When Si/Ti-terminated C54-TiSi2(131) with one Si atom 2.8 Å below the surface replaced by Mg (axes chosen so that a < b < c) is calculated with rev-vdW-DF2, the height of Mg above the clean surface's top atoms is -2.81 Å, the displacement of Mg from the lattice site is 0.05 Å, the distance from Mg to the nearest Si is 2.60 Å, the distance from Mg to the nearest Ti is 2.67 Å, the Bader charge of Mg is 1.44 e and the largest displacement of a host atom is 0.19 Å. When a bilayer of α-In2Se3-type Ga2Te3 (fourfold side down) on α-In2Se3-type Ga2Te3 (fourfold side up) in AcBbA AcCbA stacking (sites lettered from the bottom, anions in capitals) is calculated with optB86b-vdW (remark: not checked against measurements; rough, as the gap is nearly or fully closed; a layer's own planes slip at some shifts, so it may keep its form only by symmetry; sensitive to the choice of valence shells), the energy relative to AcBbA BaAcB stacking is 93.82 meV per unit cell and the interlayer spacing between the facing atomic planes is 4.209 Å. When interstitial osmium diffusion in tungsten silicide [I4/mmm] is calculated with RPBE on r²SCAN geometries (remark: not checked against measurements; may not be converged with the cell's size), the solution energy at the highest saddle (against bulk Os) is 8.58 eV. We ran r²SCAN on S at the coincidence interface of Mo(110) with N-terminated WC-type TaN(0001) (one solute atom per 1.05 nm², matched at 15:14 surface cells, rotated by 0.4°, TaN strained by 1.4% and -0.7%) (remark: this method missed its lab check; an idealized interface, with no sites tried inside the TaN; the fracture surfaces are metastable; the host has moments that may be an artifact) and found that its Rice-Wang change in the work of separation per solute atom (negative if embrittling) (solute on the Mo fracture surface) is -4.25 eV and its change in the work of separation per area (solute on the Mo fracture surface) is -0.65 J/m².